Within DFT-HSE06, O-site S (S_O) in bixbyite In2O3 (Ia-3) (charge +3, spin 1/2, about C1 symmetry, nucleus: In with 5 O at 2.07 to 2.20 Å and 1 S at 2.61 Å, 2.61 Å from the atom with the most spin) (remark: this charge is never the stable one) is found to have a ¹¹⁵In nuclear quadrupole coupling constant of 160 MHz, an EFG asymmetry (Vxx − Vyy)/Vzz of 0.31, an atomic spin population (Voronoi partitioning) of -0.003 electrons, a PAW-sphere s spin population of the atom of -0.003 electrons, a p-projected spin magnetization within the atom's PAW sphere of -0.003 electrons and an integrated d spin density inside the atomic PAW sphere of 0.001 electrons.